First-principles data

O-site P (P_O) (site 2 of 4) in TiCaGe2O7 (C2) (1 in every 21 substituted) was studied in r2SCAN+D3(BJ)-ATM, where its total magnetization of the cell equals 1 Bohr magnetons and its largest atomic spin magnetic moment equals 0.383 Bohr magnetons.
A neutral F vacancy (V_F) (site 1 of 3) in KTeOF3 (P2_1) (24 atoms/cell) was studied in PBEsol, where its total magnetization of the cell equals 1 Bohr magnetons and its largest atomic spin magnetic moment equals 0.124 Bohr magnetons.
Nb-site W (W_Nb) in Mn2NbZr (Fm-3m) (1 in every 8 substituted) was studied in PBEsol (remark: doubtful), where its total magnetization of the cell equals 2.382 Bohr magnetons.
Within r2SCAN, Ta-site Ti (Ti_Ta) in M'-type gadolinium tantalate (with 12.5% titanium) is found to have a total magnetization of the cell of 55 Bohr magnetons and a largest atomic spin magnetic moment of 6.746 Bohr magnetons.
Within r2SCAN, Sr substituting for Rb (site 2 of 2) in Rb2ThSnS4 (P2/m) (1 in 8) (remark: doubtful) is found to have a total magnetization of the cell of 0.333 Bohr magnetons and a largest atomic spin magnetic moment of 0.045 Bohr magnetons.
Within rSCAN, O-site Br (Br_O) (site 1 of 3) in Mg3V2O8 (magnesium orthovanadate) (Cmce) (1 in every 16 substituted) is found to have a total magnetization of the cell of 1 Bohr magnetons and a largest atomic spin magnetic moment of 0.914 Bohr magnetons.
Within r2SCAN, W-site Zr (Zr_W) in Mn4WNb (F-43m) (1 in every 4 substituted) (remark: doubtful) is found to have a total magnetization of the cell of 25.02 Bohr magnetons.
Neutral antisite S on the Bi sublattice (S_Bi) in Bi2ScS4Br (C2/m) (48 atoms/cell) was studied in LDA (remark: doubtful), where its total magnetization of the cell equals 0.000 Bohr magnetons and its largest atomic spin magnetic moment equals 0.000 Bohr magnetons.
Within r2SCAN+D3(BJ), Bi-site Hf (Hf_Bi) in BiScSb2Te6 (R3m) (1 in every 4 substituted) is found to have a total magnetization of the cell of 1 Bohr magnetons and a largest atomic spin magnetic moment of 0.320 Bohr magnetons.
Ga-site Ge (Ge_Ga) (site 1 of 2) in Ga2In5As7 (R3m) (with 25% germanium) was studied in PBEsol (remark: doubtful), where its total magnetization of the cell equals 0.112 Bohr magnetons and its largest atomic spin magnetic moment equals 0.030 Bohr magnetons.
Within r2SCAN, Mn substituting for Cu in orthorhombic CuGeO3 (Pmma) (1 in 6) (remark: not the ground state) is found to have a total magnetization of the cell of 8.029 Bohr magnetons and a largest atomic spin magnetic moment of 3.442 Bohr magnetons.
In-site Na (Na_In) in zincblende indium phosphide (1 in every 16 substituted) was studied in PBEsol (remark: doubtful: the moment doesn't fit the electron count, so bands are partly filled on this k-mesh), where its total magnetization of the cell equals 0.889 Bohr magnetons and its largest atomic spin magnetic moment equals 0.066 Bohr magnetons.
K-site Cs (Cs_K) in NiLiK2F6 (Fm-3m) (1 in every 6 substituted) was studied in HSE06, where its total magnetization of the cell equals 3 Bohr magnetons and its largest atomic spin magnetic moment equals 0.865 Bohr magnetons.
Within PBEsol, Cu-site Cd (Cd_Cu) in CuK4CsO2Se (P4/mmm) (1 in every 4 substituted) (remark: doubtful: the moment doesn't fit the electron count, so bands are partly filled on this k-mesh) is found to have a total magnetization of the cell of 0.750 Bohr magnetons and a largest atomic spin magnetic moment of 0.067 Bohr magnetons.
A neutral H interstitial in Ca3InN3 (P63/m) (28-atom cell) was studied in r2SCAN, where its total magnetization of the cell equals 0.938 Bohr magnetons and its largest atomic spin magnetic moment equals 0.050 Bohr magnetons.
O-site As (As_O) (5-fold site) in NbLaBa2O6 (C2/m) (1 in every 24 substituted) was studied in TASK, where its total magnetization of the cell equals 0.998 Bohr magnetons and its largest atomic spin magnetic moment equals 0.371 Bohr magnetons.
Si-site Mn (Mn_Si) (next to 3 Ge and 1 Sn) in Sn5Ge4Si3 (P3m1) (1 in every 9 substituted) was studied in r2SCAN+rVV10 (remark: doubtful: the moment doesn't fit the electron count, so bands are partly filled on this k-mesh), where its total magnetization of the cell equals 3.667 Bohr magnetons and its largest atomic spin magnetic moment equals 4.088 Bohr magnetons.
Within r2SCAN, Ru substituting for Rh (4-fold site) in Sr2Rh3AgSb4 (P-4m2) (16.7% Ru) (remark: doubtful) is found to have a total magnetization of the cell of 1.233 Bohr magnetons.
Within PBEsol, a neutral F interstitial (F_i) in Na3GaF6 (sodium hexafluorogallate) (R-3) (30 atoms/cell) is found to have a total magnetization of the cell of 1 Bohr magnetons and a largest atomic spin magnetic moment of 0.550 Bohr magnetons.
Within AM05, Zn substituting for Au (4-fold site) in FrAuCl3 (I4/mmm) (1 in 8) (remark: doubtful: the moment doesn't fit the electron count, so bands are partly filled on this k-mesh) is found to have a total magnetization of the cell of 0.501 Bohr magnetons and a largest atomic spin magnetic moment of 0.089 Bohr magnetons.
Si-site Ag (Ag_Si) in beta-silicon nitride (1 in every 18 substituted) was studied in PBEsol, where its total magnetization of the cell equals 2.905 Bohr magnetons and its largest atomic spin magnetic moment equals 0.581 Bohr magnetons.
Mg-site vanadium in MgGeP2 (magnesium germanium phosphide) (I-42d) (1 in every 8 substituted) was studied in PBEsol, where its total magnetization of the cell equals 3 Bohr magnetons and its largest atomic spin magnetic moment equals 2.010 Bohr magnetons.
Within TASK, a neutral Sc vacancy (V_Sc) (site 3 of 3) in AlSc5N6 (Pmmm) (48 atoms/cell) (remark: doubtful: the moment doesn't fit the electron count, so bands are partly filled on this k-mesh) is found to have a total magnetization of the cell of 1.224 Bohr magnetons and a largest atomic spin magnetic moment of 0.184 Bohr magnetons.
Within LDA, Se-site Te (Te_Se) in CeSeH (P6_3/mmc) (1 in every 8 substituted) is found to have a total magnetization of the cell of 7.85 Bohr magnetons and a largest atomic spin magnetic moment of 0.900 Bohr magnetons.
A neutral Cl interstitial (Cl_i) in WCl4 (tungsten tetrachloride) (C2/m) (40 atoms/cell) was studied in optB88-vdW, where its total magnetization of the cell equals 0.934 Bohr magnetons and its largest atomic spin magnetic moment equals 0.281 Bohr magnetons.
Zr-site Ca (Ca_Zr) in monoclinic zirconia (1 in every 8 substituted) was studied in LDA, where its total magnetization of the cell equals 2 Bohr magnetons and its largest atomic spin magnetic moment equals 0.531 Bohr magnetons.
A neutral K vacancy (V_K) in Na2KAsI6 (R3) (40 atoms/cell) was studied in r2SCAN+D3(BJ) (remark: doubtful: the moment doesn't fit the electron count, so bands are partly filled on this k-mesh), where its total magnetization of the cell equals 0.886 Bohr magnetons and its largest atomic spin magnetic moment equals 0.079 Bohr magnetons.
A neutral Rb vacancy (V_Rb) (6-fold site) in MnRb4Br6 (R-3c) (44 atoms/cell) was studied in r2SCAN+rVV10, where its total magnetization of the cell equals 19 Bohr magnetons and its largest atomic spin magnetic moment equals 4.577 Bohr magnetons.
A neutral Zr vacancy (V_Zr) in ZrAg2K2S4 (C2) (36 atoms/cell) was studied in r2SCAN (remark: doubtful: the moment doesn't fit the electron count, so bands are partly filled on this k-mesh), where its total magnetization of the cell equals 3.494 Bohr magnetons and its largest atomic spin magnetic moment equals 0.394 Bohr magnetons.
Within PBEsol+SOC, Ba-site Ce (Ce_Ba) in BaSi2 (barium disilicide) (P4_332) (1 in every 8 substituted) (remark: doubtful: the moment doesn't fit the electron count, so bands are partly filled on this k-mesh) is found to have a total magnetization of the cell of 0.784 Bohr magnetons, a largest atomic spin magnetic moment of 0.796 Bohr magnetons and a maximum absolute local orbital moment of 0.736 Bohr magnetons.
Zn-site Sb (Sb_Zn) (site 3 of 3) in Zn3HgMg2S6 (Cm) (1 in every 9 substituted) was studied in r2SCAN, where its total magnetization of the cell equals 1 Bohr magnetons and its largest atomic spin magnetic moment equals 0.343 Bohr magnetons.
A neutral Na vacancy (V_Na) (site 2 of 3) in NpNa5O6 (C2/m) (36 atoms/cell) was studied in HLE17, where its total magnetization of the cell equals 1 Bohr magnetons and its largest atomic spin magnetic moment equals 0.156 Bohr magnetons.